{"compound": "amorphous HfO2 surface with an OH density of 6.7 nm⁻²", "system": "reaction [C4H9S]* + HfCp(NMe2)3 → NMe2* + [C4H9S]Hf(C5H5)(NMe2)2 (HfCp(NMe2)3 = (cyclopentadienyl)tris(dimethylamido)hafnium) at a full inhibitor layer of butanethiol (bound by BuSH + OH* → C4H9S* + H2O; 3.3 per nm²), less one molecule per cell,, 1.19 nm² cell, gas at 10 Pa", "method": "transition-state theory on HSE06-D3(BJ)//r²SCAN+rVV10", "remark": "not checked against measurements; from a constrained structure, not a true saddle; in the adsorbed product the ligand only bridges to the surface; one patch of a glass that a learned potential made; the constraint may raise the top; the products lie above the transition state; the separated products may be too high; with estimated vibrations", "log10 of the net rate per site in s⁻¹, ignoring competing reactions (150 °C)": -13.0, "log10 of the net rate per site in s⁻¹, ignoring competing reactions (250 °C)": -12.0, "log10 of the net rate per site in s⁻¹, ignoring competing reactions (350 °C)": -9.6}
{"compound": "WCl5 adsorbed on Si(111), with one H on each top Si atom", "system": "coverage 0.87 per nm², intact", "method": "HSE06-D3//r²SCAN+rVV10", "remark": "not checked against measurements", "adsorption energy (negative if bound) [eV]": -0.69}
{"compound": "5-layer stack of BN in Ab Bc Ca Ab Ca stacking", "system": "sites lettered from the bottom, anions in capitals", "method": "optB86b-vdW", "remark": "not checked against measurements", "lattice constant (fixed at the lone layer's) [Å]": 2.510, "interlayer binding energy (per interface) [meV/Å²]": 25.52, "electrostatic potential step (vacuum above minus below) [mV]": 291.8, "out-of-plane 2D polarization (positive upward) [pC/m]": 2.584}
{"compound": "bare rutile SnO2(110)", "system": "ordered monolayer of the thiol C4H10S (R-SH → RS* + H*, R = butyl, H* on a surface anion), 3.11 molecules per nm², 2 per cell", "method": "rev-vdW-DF2", "remark": "this kind of calculation missed its lab check; sensitive to the slab's thickness; such tilts were far too large", "mean tilt of the tails from the surface normal [degrees]": 55.5}
{"compound": "(0001) plane of graphite", "system": "one impact of a neutral 5 eV Ar atom, incident at 60° from the normal, on a line that passes 1.42 Å from C at the top and 1.17 Å from C at the top, slab at 0 K, depths below the host's highest atom, negative above it", "method": "r²SCAN molecular dynamics", "remark": "the total energy wasn't well conserved; one trajectory, not a mean", "kinetic energy of the slab (at 1.3 fs) [eV]": 0.00, "kinetic energy of the slab (at 15.6 fs) [eV]": 0.01, "kinetic energy of the slab (at 28.6 fs) [eV]": 0.03, "kinetic energy of the slab (at 41.6 fs) [eV]": 0.10, "kinetic energy of the slab (at 57.2 fs) [eV]": 0.23, "kinetic energy of the slab (at 65 fs) [eV]": 0.34}
{"compound": "Ta2Si", "space_group": "I4/mcm", "system": "Si_Ta-V_Ta pair", "method": "PBEsol + transition-state theory with r²SCAN vibrations", "remark": "the same calculation in r2SCAN missed its lab check on diffusion in compounds; a lower path may exist", "log10 of the defect's own diffusion coefficient in cm²/s at 300 °C (in the basal plane)": -34.1}
{"compound": "unimolecular decomposition of the free HOCH2CH2OH cation to H + HOCHCH2OH⁺", "system": "parent molecule: ethylene glycol", "method": "ωB97M-V//ωB97X-D3(BJ)", "remark": "not checked against measurements", "dissociation energy at 0 K [eV]": 1.02}
{"compound": "InGaZnO4", "space_group": "P2/m", "system": "nitrogen interstitial defect, with its cations ordered, net spin 1 μB at charge +2 and 2 μB at charge +1, in a metastable form at charge +2", "method": "HSE06 hybrid DFT", "remark": "one charge is never the lowest (negative U); from an extrapolated curve; such values missed their lab check", "relaxation energy (charge +2, from the geometry of charge +1) [eV]": 1.51, "Huang Rhys factor (charge +2, from the geometry of charge +1)": 49}
{"compound": "an isolated pair of neutral Na and P atoms", "system": "lowest electronic state found, relative to the separate atoms", "method": "scalar-relativistic Hartree-Fock", "remark": "not checked against measurements", "interaction energy (0.35 Å apart) [eV]": 1093.8, "interaction energy (0.4 Å apart) [eV]": 798.3, "interaction energy (0.45 Å apart) [eV]": 608.3, "interaction energy (0.5 Å apart) [eV]": 480.3, "interaction energy (0.6 Å apart) [eV]": 281.7, "interaction energy (0.7 Å apart) [eV]": 163.3}
{"compound": "gaseous AlMe2(NCO)⁻", "system": "doublet, anion of: (isocyanato)dimethylaluminium", "method": "ωB97X-D3(BJ)", "zero-point energy [eV]": 2.275}
{"compound": "aqueous Si-Ge oxidation by CH3CO3H (SiGe cluster model: SiH2F-GeH3)", "system": "3 further explicit waters, etchant at 1 mol/L, multistep oxidation", "method": "B3LYP-D4/C-PCM", "remark": "this method missed its lab check; ωB97M-V's barriers for Ge and SiGe are far above those from measured etch rates", "Gibbs energy rise at 25 °C (between the two points that set ωB97M-V's barrier) [kJ/mol]": 56.1}
{"compound": "Mo(110)-(2×1) with 0.5 ML of O in threefold hollow sites", "system": "Si atom (in C6H15O3Si; bonded to 3 O, and to O of the surface) of reacted Si(OEt)4 (split into C6H15O3Si (on Mo and O) and C2H5O (on Mo)), coverage 0.89 per nm²", "method": "RPBE ΔSCF on r²SCAN+rVV10 geometries", "remark": "its lab check passed, but had no case like this; other products may be lower", "core-level Si 2p3/2 binding energy (from the Fermi level, calibrated to one measured line) [eV]": 102.46}
{"compound": "interstitial H in amorphous In2O3", "system": "180-atom sample no. 1, Fermi level at the conduction band minimum, against ½H2", "method": "DD-PBE0", "remark": "a learned potential made the glass; not checked against measurements; includes a lasting rearrangement of the glass", "formation energy at the most stable site (charge -1, as a hydroxyl beside two trapped electrons) [eV]": 0.22}
{"compound": "α-LuAlB4", "system": "r2SCAN structure, axes c < a < b", "method": "DFT (PBEsol)", "mean Fermi velocity [×10⁵ m/s]": 7.47}
{"compound": "gaseous xenon difluoride (XeF2)", "system": "F atom (bonded to Xe; one of 2 alike), isolated molecule", "method": "r²SCAN ΔSCF on r²SCAN+rVV10 geometries", "remark": "its lab check passed, but lacked some of these elements", "core-level F 1s binding energy (from the vacuum level, calibrated to one measured line) [eV]": 691.34, "core-level F 1s binding-energy shift (relative to F bonded to H in gaseous HF) [eV]": -2.97, "initial-state part of the F 1s shift (relative to F bonded to H in gaseous HF) [eV]": -0.23, "final-state (screening) part of the F 1s shift (relative to F bonded to H in gaseous HF) [eV]": -2.74}
{"compound": "gaseous SnF4(OH2)", "system": "name: aquatetrafluorotin", "method": "B2GP-PLYP-D3(BJ)//ωB97X-D3(BJ)", "remark": "not checked against measurements; DFT may falsely share the charge between the ion's pieces", "adiabatic ionization energy (the cation is in loosely held pieces) [eV]": 11.97}